Calculated properties

r2SCAN ΔSCF on r2SCAN+rVV10 geometries predicts that an F atom (bonded to N; one of 2 alike) of intact adsorbed NF3 on clean monoclinic HfO2(001) surface (surface concentration Γ = 0.95 nm⁻²) (remark: not checked against measurements; the surface is metastable, as it has a lower form; at best metastable, as a reacted form is lower) has an initial-state contribution to the F 1s core-level shift relative to F bonded to N in gas-phase NF3 of 1.57 eV.